Calculated properties

Compound & Space group & Case & Method & Remark & Result & lab value \\
\hline
tetragonal SrHfO₃ & - & - & PBEsol & - & static relative permittivity 34.9 & SrHfO3 (Pnma): static permittivity 31 (ceramic, at 1 MHz) \\
tetragonal Hf₂Ge & I4/mcm, no. 140 & neutral missing Hf atom (VHf), in the germanium-rich limit, using a cell of 24 atoms & PBEsol & doubtful: it includes the strain energy of another functional's geometry & energy of formation 3.23 eV & - \\
tetragonal ordered Zn₀.₅Cd₀.₅O & P4̄m2, no. 115 & - & PBEsol & - & mean atomic volume 13.9 Å3/atom & - \\
B2 NiAl & - & (110) face, t_film = 10.1 Å & PBEsol & - & near-Fermi-level density of states (DOS, window half-width ≈ 0.2 eV) 0.507 states/eV per atom & - \\
trigonal ordered Mg₀.₅Cd₀.₂₅Zn₀.₂₅Te & P3m1, no. 156 & neutral Li at an interstitial site (Liᵢ), 32-atom simulation cell, with respect to the elemental phases & PET-OMat-S (machine-learned potential) & - & energy of formation -0.35 eV & - \\
fcc Pd & - & (111) face, t_film = 13.4 Å & WC & - & theoretical energy gap 0.00 eV & bulk Pd (Fm-3m): band gap 0 eV (a metal, no gap) \\
MgCd3O4 & Amm2 & (010) surface, 13.0 Å film & PBE & - & electron affinity (EA) 4.92 eV & - \\
orthorhombic WMo₂ & Fmmm, no. 69 & (001) face, t_film = 6.7 Å & PBE & - & surface energy per unit area 2.93 J/m^2 & - \\
monoclinic ZnN₄H₈Br₂ & C2/m, no. 12 & neutral N-on-Br antisite defect (NBr), 30-atom supercell & r²SCAN & - & average outward displacement of the defect's nearest neighbors 0.307 Å; maximum host-atom displacement Δr_max 0.911 Å & - \\
NiCuAl & - & (110)-oriented film, approximately 12 Å thick & r²SCAN & - & electron work function 4.85 eV & - \\
rock-salt HfN & Fm-3m & (001) surface, 11.3 Å film & r²SCAN & - & surface energy per unit area 1.66 J/m^2 & - \\
C14 ScMn₂ & P6₃/mmc, no. 194 & (101̄0) face, t_film = 8.4 Å & RPBE & doubtful & electron work function 2.58 eV & - \\
InAlN2 & R3m & Se substituting for N (next to 1 Al and 3 In), 1 in 14 & PBEsol & - & energy of substitution 2.79 eV & - \\
tetragonal MgCu₂ZrC₂ & P4/mmm, no. 123 & neutral Mg-on-Zr antisite defect (MgZr), 24-atom supercell & PBE & - & near-Fermi-level density of states (DOS, window half-width ≈ 0.4 eV) 0.435 states/eV per atom & - \\
trigonal ordered W₀.₅Mo₀.₅Te₂ & P3̄m1, no. 164 & substitutional Bi impurity at the Te site (BiTe) (site 4 of 4), doped with 12.5% bismuth & rev-vdW-DF2 & - & length of lattice vector a 3.503 Å; lattice parameter c 28.71 Å; ⟨dNN⟩ (dopant site, 3-fold coordination) 2.963 Å; relative change in mean atomic volume 0.077 % & - \\
2H-TaS2 & P63/mmc & sheet, 4 layers & r²SCAN & - & near-Fermi-level density of states (DOS, window half-width ≈ 0.2 eV) 0.727 states/eV per atom & - \\
hexagonal HfWN₂ & P6̄m2, no. 187 & (112̄0) face, t_film = 7.3 Å & PBEsol & - & near-Fermi-level density of states (DOS, window half-width ≈ 0.2 eV) 0.552 states/eV per atom & - \\
monoclinic ordered Hf₀.₅Ti₀.₅O₂ & P2/c, no. 13 & (001) face, t_film = 7.7 Å & r²SCAN & - & ionisation energy 6.30 eV & - \\
M'-YTaO₄ & - & (010) face, t_film = 5.5 Å & LDA & doubtful: it includes the strain energy of another functional's geometry & surface energy per unit area 0.97 J/m^2 & - \\
monoclinic TiMo₂VTe₈ & Pm, no. 6 & - & PBE+D3(BJ) & - & mean spacing of neighbouring layers 12.98 Å & - \\
CoNiGeSi & Pmm2 & (110) surface, 4.4 Å film & PBEsol & - & near-Fermi-level density of states (DOS, window half-width ≈ 0.2 eV) 0.986 states/eV per atom & - \\
orthorhombic NiSi & Pnma, no. 62 & substitutional Ga impurity at the Si site (GaSi), 6.25% Ga-doped, under -0.5% (001) epitaxial strain & LDA & - & near-Fermi-level density of states (DOS, window half-width ≈ 0.4 eV) 0.261 states/eV per atom & - \\
Ni2PAs & P-6m2 & - & r²SCAN & doubtful: it includes the strain energy of another functional's geometry & ΔHf -0.34 eV/atom & - \\
wurtzite MgTe & P6₃mc, no. 186 & substitutional Sb impurity at the Te site (SbTe), 1 out of 18 & PBEsol & - & length of lattice vector a 4.548 Å; lattice parameter c 7.475 Å; ⟨dNN⟩ (dopant site, 4-fold coordination) 2.806 Å; relative change in mean atomic volume 0.199 % & - \\
AlN & - & sheet & PET-MAD-S 1.6 (machine-learned potential) & - & ω_max(Γ) of the simulation cell 945.5 1/cm & - \\
AlB2-type MoB₂ & - & (112̄0) face, t_film = 7.5 Å & PBEsol & - & surface energy per unit area 2.61 J/m^2 & - \\
PbRuO4 & P-421m & (100) surface, 9.5 Å film & PBEsol & - & surface energy per unit area 0.45 J/m^2 & - \\
zinc-blende CdO & - & (110) face, t_film = 3.5 Å & LDA & - & surface energy per unit area 0.88 J/m^2 & CdO (Fm-3m): mean surface energy 0.5 J/m² (rough surface enthalpy from heat of dissolution of powder, heat of solution calorimetry) \\
trigonal ordered ZnS₀.₅Se₀.₅ & P3m1, no. 156 & (112̄0) face, t_film = 3.9 Å & PBE & - & electron affinity (EA) 3.26 eV & - \\
LaY & P-6m2 & - & SevenNet-0 (machine-learned potential) & - & bulk modulus 31 GPa & - \\
monoclinic ordered Sn₀.₅Si₀.₅O₂ & P2₁/c, no. 14 & (010) face, t_film = 6.8 Å & HSE06@PBE & - & electron affinity (EA) 5.50 eV & - \\
trigonal In₃GaN₃As & P3m1, no. 156 & neutral missing Ga atom (VGa), 32-atom supercell & PBEsol & doubtful & cell spin magnetic moment 0.177 μB; largest single-site spin moment (m_max) 0.021 μB & - \\